Calculated properties

With r2SCAN, we obtain for nickel at the iron position in Fe4VTa [#216] (1 in 16) a density of states within about 0.4 eV of the Fermi level of 0.761 states/eV per atom, a spin polarisation near the Fermi level of 21.44 % and a largest spin moment on one atom of 2.487 μB.

With PET-MAD-S 1.6 (machine-learned potential), we obtain for ordered Hf0.25Zr0.5Ti0.25N [#12] a bulk modulus of 217 GPa.

Calculations on Nb2Zr2CN [#99] with HSE12+SOC yield an elastic constant C33 of 326.2 GPa, an elastic constant C44 of 82.43 GPa and a Poisson's ratio (Hill average) of 0.286.

Calculations on a neutral tellurium-on-tungsten antisite defect (site 2 of 2) in CrW2Se4Te2 [#156] (36-atom cell) with r2SCAN+rVV10 (remark: doubtful) yield a mean outward shift of the defect site's first shell of neighbours of 0.157 Å and a largest shift of a host atom of 0.251 Å.

Calculations on BiAsSe [Pnma] with r2SCAN yield a volume of 27.5 Å³ per atom.

Calculations on Sn substituting for Ga in AgGaSeTe [I212121] (1 in 8) with MS-B86bl yield a computed widest gap near the Fermi level of 0.208 eV and a computed gap between filled and empty levels of 0.000 eV.

Calculations on Al4RuTaTi2 [#25] with r2SCAN+SOC yield a density of states within about 0.4 eV of the Fermi level of 0.628 states/eV per atom.

With LDA, we obtain for a sheet of Mn2NiO8 [P-3] (2 layers) a magnetic moment of 0.18 μB per atom.

Calculations on SnIn2Ag5 [#47] with HSE06 (remark: doubtful: the k-mesh, or the interpolation on it, may be too coarse) yield a density of states within about 0.4 eV of the Fermi level of 0.287 states/eV per atom.

Calculations on a (100)-oriented NbHfAlO6 surface [#102] (4.7 Å film) with r2SCAN yield a surface energy of 1.22 J/m².

With r2SCAN+D3(BJ), we obtain for Li substituting for Cd in Ba2CdSb2 [Ibam] (25% Li) a computed widest gap near the Fermi level of 0.662 eV and a computed gap between filled and empty levels of 0.000 eV.

Calculations on F substituting for O (site 3 of 6) in BaV3O8 [P21/m] (1 in 32) with HSE06 yield a computed gap between filled and empty levels of 2.449 eV, a net spin moment of the cell of 5 μB and a largest spin moment on one atom of 0.772 μB.

With HSE06, we obtain for a (110)-oriented Au5ScY4 surface [#123] (9.9 Å film) (remark: doubtful) a density of states within about 0.2 eV of the Fermi level of 0.783 states/eV per atom.

Calculations on Mg substituting for Si in ZrSiO4 [I41/amd] (1 in 6) with SCAN yield a net spin moment of the cell of 2 μB and a largest spin moment on one atom of 0.298 μB.

Calculations on Sc2GeTe [#160] with PBEsol yield a lattice constant a of 3.960 Å, a lattice constant c of 20.05 Å, a density of 5.307 g/cm³, a mean distance to the nearest neighbour of 2.760 Å and a shortest distance between two atoms of 2.676 Å.

With SevenNet-0 (machine-learned potential), we obtain for nitrogen at the oxygen position (4-fold site) in Zr3SiO8 [#121] (1 in 32) a substitution energy of 4.89 eV.

Calculations on OsLi2Cl6 [#148] with r2SCAN+rVV10 yield a lattice constant a of 6.159 Å, a lattice constant c of 17.05 Å, a density of 3.705 g/cm³, a mean distance to the nearest neighbour of 2.380 Å and a mean spacing of the layers of 5.685 Å.

With HSE06, we obtain for MnCo10Ni [Pmm2] (remark: doubtful) a volume of 12.2 Å³ per atom.

With r2SCAN, we obtain for NiCoZr2Sb2 [#122] a density of states within about 0.4 eV of the Fermi level of 0.455 states/eV per atom.

Calculations on a (100)-oriented Pt2LaGe surface [#62] (3.8 Å film) with PET-OMAD-S (machine-learned potential) yield a surface energy of 1.21 J/m².

Calculations on Zn2Mo3N [#213] with PBEsol yield a shear modulus (Hill average) of 112.4 GPa, a Young's modulus (Hill average) of 292.8 GPa, an elastic constant C11 of 379.9 GPa, an elastic constant C12 of 180.8 GPa, an elastic constant C44 of 121.9 GPa and a Poisson's ratio (Hill average) of 0.303.

With LDA, we obtain for CuBe [#221] a density of states within about 0.2 eV of the Fermi level of 0.244 states/eV per atom and a mean Fermi velocity of 11.25 10⁵ m/s.

With PBEsol, we obtain for the (100) surface of Cd6S5Te [C2] (6.3 Å film) an ionization energy of 5.58 eV.

With r2SCAN, we obtain for a (100)-oriented CuMoTi6 surface [#139] (8.6 Å film) a work function of 3.97 eV.

With HSE06, we obtain for the (110) surface of Mo5Ir4Rh [P4/mmm] (5.8 Å film) a density of states within about 0.2 eV of the Fermi level of 0.775 states/eV per atom.

With PBEsol, we obtain for Sn3Pd12Pt [#123] a computed gap between filled and empty levels of 0.000 eV.

With HSE06, we obtain for the (100) surface of CsClF2 [C2/m] (12.5 Å film) an electron affinity of 2.08 eV.

With PBEsol, we obtain for GaAuCa [#44] a density of states within about 0.2 eV of the Fermi level of 0.482 states/eV per atom.

With MACE-MPA-0 (machine-learned potential), we obtain for cobalt at the ruthenium position in WC-type RuB (1 in 18) a substitution energy of 0.55 eV.

With HSE12s, we obtain for a (010)-oriented Co2Sc2Si surface [#15] (10.0 Å film) a density of states within about 0.2 eV of the Fermi level of 0.569 states/eV per atom.

With r2SCAN, we obtain for yttrium at the hafnium position (10-fold site) in In4Hf3 [#127] (1 in 12) a density of states within about 0.4 eV of the Fermi level of 0.599 states/eV per atom.

Calculations on indium at the silicon position (next to 3 C) in Ge2SiC [#6] (1 in 6) with PBEsol yield a substitution energy of 0.63 eV.